DFT results

Formula & Symmetry & System & Theory & Work function [eV] \\
\hline
Sr-Ca-Pd-Zn compound SrCaPd$_2$Zn & No. 44 & (0 0 1) surface, terminated by Ca over Pd$_2$Zn & r²SCAN & 2.33 \\
hafnium zirconium copper silicide HfZrCuSi$_4$ & No. 63 & (0 0 1) surface, terminated by HfZrCuSi$_4$ over HfZrCuSi$_4$ & r²SCAN & 4.38 \\
AgAs$_2$In$_3$Se$_2$ & No. 115 & (1 0 1) surface, terminated by As over In, As and In & r²SCAN+rVV10 & 5.77 \\
Sc3Se4 & Cmmm & (201) surface, ending in Sc3Se4 over Sc3Se4 & r²SCAN & 3.82 \\
PTeY$_2$ & No. 194 & (0001) surface, terminated by a half layer of Te over Y & r²SCAN+rVV10 & 4.69 \\
Bi$_2$Ge$_3$Te$_6$ & No. 160 & (01$\bar{1}$5) surface, terminated by a half layer of Ge over Ge, Te, Te, Bi and Te & r²SCAN+rVV10 & 4.63 \\
zirconium sulfide Zr$_{23}$S$_{32}$ & No. 1 & (1 0 0) surface, terminated by ZrS$_2$ (out of Zr$_5$S$_8$) over Zr, Zr$_4$S$_7$ (out of Zr$_4$S$_8$) and Zr$_6$S$_8$ & r²SCAN & 4.25 \\
calcium nickel arsenide CaNi$_2$As$_2$ & No. 139 & (1 0 1) surface, terminated by As over Ni & r²SCAN & 4.68 \\
Mn-Co-Al compound MnCo$_5$Al$_4$ & No. 123 & (0 0 1) surface, terminated by Mn over Co & r²SCAN & 3.46 \\
AsNb$_3$Te$_3$ & No. 176 & (10$\bar{1}$0) surface, terminated by Te over Nb & r²SCAN & 4.92 \\
Mn-Co-Al compound MnCo$_2$Al$_4$ & No. 166 & (01$\bar{1}$2) surface, terminated by Al over Al and Co & r²SCAN & 4.31 \\
TmPd2Si2 & No. 139 & (001) face, outermost layer half a plane of Si, subsurface Tm & r²SCAN & 4.41 \\
Zr4Co3Rh & Pm & (001) surface, ending in half a plane of Co over Zr & r²SCAN & 3.73 \\
V3SiC & Cmcm & (001) surface, ending in V over C & r²SCAN & 4.11 \\
scandium trialuminide & No. 166 & (10$\bar{1}$1) surface, terminated by ScAl over Sc & r²SCAN & 3.64 \\
zirconium molybdenum phosphide ZrMoP & No. 189 & (11$\bar{2}$0) surface, terminated by a half layer of Mo over 3 P & r²SCAN & 4.22 \\
Zr-Co-Ir-In compound ZrCoIrIn & No. 216 & (1 1 1) surface, terminated by a half layer of Co over Zr & r²SCAN & 3.58 \\
ThCr2Si2-type CeIr$_2$Si$_2$ & - & (0 0 1) surface, terminated by Ce over Si & r²SCAN & 2.37 \\
Y-Cu-Au compound YCu$_4$Au & No. 216 & (1 1 0) surface, terminated by 2 Cu over YCu$_2$Au & r²SCAN & 4.30 \\
B$_2$C$_2$Sc & No. 55 & (0 0 1) surface, terminated by Sc over B$_2$C$_2$ & r²SCAN & 3.84 \\
CSi$_6$V$_{10}$ & No. 162 & (10$\bar{1}$1) surface, terminated by V over VSi & r²SCAN & 3.86 \\
BaMgAu2Zn2 & P-3m1 & (0001) surface, ending in AuZn over Mg & r²SCAN & 4.56 \\
TbCo3B2 & P6/mmm & (10-10) surface, ending in B over 2 Co & r²SCAN & 5.34 \\
La-Rh-Ga compound LaRh$_3$Ga$_2$ & No. 191 & (11$\bar{2}$1) surface, terminated by a half layer of Rh over LaRh$_2$Ga$_2$ & r²SCAN & 4.08 \\
AsSc$_4$Te$_3$ & No. 65 & (0 1 0) surface, terminated by Sc$_2$AsTe over Sc & r²SCAN & 3.37 \\
Rh-Fe-Sn compound Rh$_2$FeSn & No. 139 & (0 0 1) surface, terminated by FeSn over 2 Rh & r²SCAN & 4.26 \\
scandium cobalt silicide Sc$_3$Co$_2$Si$_3$ & No. 63 & (0 0 1) surface, terminated by Sc over Co & r²SCAN & 3.24 \\
Sr-Ag-Au compound Sr$_2$Ag$_3$Au & No. 8 & (2 0 $\bar{1}$) surface, terminated by Ag over SrAg & r²SCAN & 3.30 \\
Cr3Si-type Nb$_3$Si & - & (2 1 1) surface, terminated by Nb over NbSi & r²SCAN & 3.78 \\
titanium nitride Ti$_3$N & No. 182 & (0001) surface, terminated by N over 3 Ti & r²SCAN & 4.57 \\
C15 CaPt2 & Fd-3m & (100) surface, ending in half a plane of Pt over Ca & r²SCAN & 3.70 \\
hafnium zirconium nitride Hf$_2$ZrN$_2$ & No. 166 & (01$\bar{1}$2) surface, terminated by Hf over N & r²SCAN & 3.57 \\